{"compound": "monoclinic O₉Se₂Ta₂", "space_group": "C2/m", "method": "r²SCAN+D4", "frequency of the lowest-lying optical mode [cm⁻¹]": 45, "highest zone-centre phonon wavenumber with the longitudinal-optical (LO) correction [cm⁻¹]": 993, "total width of the hyperbolic bands [cm⁻¹]": 520, "frequency of the softest polar mode [cm⁻¹]": 78}
{"compound": "cubic MgSe₈Zn₇", "space_group": "F4̄3m", "method": "r²SCANh", "static k value": 8.8}
{"compound": "orthorhombic O₅Si₂Zn", "space_group": "Cccm", "method": "HSE06 hybrid DFT", "calculated electronic band gap [eV]": 6.16}
{"compound": "NaPd3Hg5", "space_group": "P6/mmm", "method": "r2SCAN meta-GGA", "maximum phonon frequency ω_max at the Gamma point (no NAC) [cm⁻¹]": 211, "frequency of the lowest-lying optical mode [cm⁻¹]": 33, "frequency of Na vibrating in phase with its periodic images [cm⁻¹]": 68}
{"compound": "tetragonal BaFLa₂N₄Nb", "space_group": "I4/mcm", "method": "r²SCAN with independent particles and HSE06's gap, where absorption reaches 1 per μm", "remark": "0.75 eV above the gap", "threshold energy hν for an absorption coefficient of 1 per micron [eV]": 2.69}
{"compound": "rock salt InSe", "space_group": "Fm3̄m", "expt.": "bulk modulus = 51.2 GPa (rock-salt, high-pressure phase, extrapolated to zero pressure, powder XRD)", "method": "r²SCAN+rVV10", "bulk modulus B0 [GPa]": 61}
{"compound": "orthorhombic Mg₂NSn(010) surface", "space_group": "Pbcm", "method": "r2SCAN meta-GGA", "remark": "perhaps lowered by a distortion", "specific surface energy [J/m^2]": 0.78}
{"compound": "cubic CaO₄Y₂", "space_group": "Fd3̄m", "method": "r2SCAN meta-GGA", "net spin moment [Bohr magnetons per atom]": 0.00}